Calculated properties

PET-OMat-S (machine-learned potential) predicts that Cu₄CdHgCl₈ (#38) (remark: without LO-TO splitting) has a highest Γ-point phonon frequency of 241 cm^-1.
MACE-MPA-0 (machine-learned potential) predicts that Cd₃ZnS₂Te₂ (#6) (remark: without LO-TO splitting) has a highest Γ-point phonon frequency of 237 cm^-1.
MACE-MPA-0 (machine-learned potential) predicts that ThCuSbO (P4/nmm) (remark: without LO-TO splitting) has a highest Γ-point phonon frequency of 340 cm^-1.
PET-MAD-S 1.6 (machine-learned potential) predicts that La₂Pt₂Pd₂P₃ (#119) (remark: without LO-TO splitting) has a highest Γ-point phonon frequency of 337 cm^-1.
MACE-MPA-0 (machine-learned potential) predicts that CsBaI3 (Cmcm) (remark: without LO-TO splitting) has a highest Γ-point phonon frequency of 103 cm^-1.
DFT-PBEsol gives Fe₃Pt₄Al (#47) (remark: without LO-TO splitting) a highest Γ-point phonon frequency of 268 cm^-1.
SevenNet-0 (machine-learned potential) gives BaCu₂AlS₄ (#121) (remark: without LO-TO splitting) a highest Γ-point phonon frequency of 429 cm^-1.
DFT-PBEsol predicts that AgGaSnSe4 (Imma) (remark: without LO-TO splitting) has a highest Γ-point phonon frequency of 230 cm^-1.
PET-OMat-S (machine-learned potential) predicts that BaYSi4 (P6/mmm) (remark: without LO-TO splitting) has a highest Γ-point phonon frequency of 401 cm^-1.
PET-OMat-S (machine-learned potential) gives Y2Mn3OsSi4 (P-4m2) (remark: without LO-TO splitting) a highest Γ-point phonon frequency of 408 cm^-1.
Stillinger-Weber (force field) gives HgCd₄S₃Se₂ (#44) (remark: without LO-TO splitting) a highest Γ-point phonon frequency of 371 cm^-1.
HSE12s predicts that PbZn₃S₂Se₂ (#25) (remark: without LO-TO splitting) has a highest Γ-point phonon frequency of 300 cm^-1.
MACE-MPA-0 (machine-learned potential) gives CuSbSe (#31) (remark: without LO-TO splitting) a highest Γ-point phonon frequency of 175 cm^-1.
PET-OMat-S (machine-learned potential) gives Tl2GeClBr5 (I4mm) (remark: without LO-TO splitting) a highest Γ-point phonon frequency of 272 cm^-1.
DFT-PBEsol predicts that Ni₂TeSe₆ (#162) (remark: without LO-TO splitting) has a highest Γ-point phonon frequency of 233 cm^-1.
rVV10 gives GeH3BrClF (Pnma) (remark: without LO-TO splitting) a highest Γ-point phonon frequency of 2160 cm^-1.
DFT-r2SCAN predicts that Sr₃PbS₄ (#123) (remark: without LO-TO splitting) has a highest Γ-point phonon frequency of 243 cm^-1.
rev-vdW-DF2 predicts that Ti₂N₂BrI (#25) (remark: without LO-TO splitting) has a highest Γ-point phonon frequency of 624 cm^-1.
SevenNet-0 (machine-learned potential) gives CaBiPO6 (P312) (remark: without LO-TO splitting) a highest Γ-point phonon frequency of 665 cm^-1.
DFT-HSE06 gives ZrAgSi₂ (#129) (remark: without LO-TO splitting) a highest Γ-point phonon frequency of 320 cm^-1.
DFT-PBEsol predicts that MoRh₃Al₂ (#123) (remark: without LO-TO splitting) has a highest Γ-point phonon frequency of 387 cm^-1.
GAM gives RuNiAl2 (P4/mmm) (remark: without LO-TO splitting) a highest Γ-point phonon frequency of 376 cm^-1.
GFN1-xTB (tight binding) gives Ga₆NP₄As (#156) (remark: without LO-TO splitting) a highest Γ-point phonon frequency of 434 cm^-1.
DFT-PBEsol gives WZn₁₂ (#204) (remark: without LO-TO splitting) a highest Γ-point phonon frequency of 203 cm^-1.
SevenNet-0 (machine-learned potential) gives Mg₂YWO₆ (#146) (remark: without LO-TO splitting) a highest Γ-point phonon frequency of 712 cm^-1.
MACE-MPA-0 (machine-learned potential) predicts that PtAu2Ni4 (Cmmm) (remark: without LO-TO splitting) has a highest Γ-point phonon frequency of 227 cm^-1.
rVV10 gives C₇H₄F₂Se (#11) (under 1 GPa pressure) (remark: doubtful: the cell isn't fully relaxed; without LO-TO splitting) a highest Γ-point phonon frequency of 3132 cm^-1.
DFT-HSE06 gives Ba₃Mg₃In₂Ga (#189) (remark: without LO-TO splitting) a highest Γ-point phonon frequency of 200 cm^-1.
PET-OMat-S (machine-learned potential) predicts that Ba₂Mg₆In (#164) (remark: without LO-TO splitting) has a highest Γ-point phonon frequency of 226 cm^-1.
r2SCAN+D3(BJ) gives C₂₈H₂₂O₂S₄ (#14) (under 2 GPa pressure) (remark: without LO-TO splitting) a highest Γ-point phonon frequency of 3256 cm^-1.
DFT (LDA) predicts that ScCrIr₆ (#123) (remark: without LO-TO splitting) has a highest Γ-point phonon frequency of 296 cm^-1.
PET-OMat-S+D3(BJ) (machine-learned potential) gives Li₂ZnSiTe₄ (#82) (remark: without LO-TO splitting) a highest Γ-point phonon frequency of 368 cm^-1.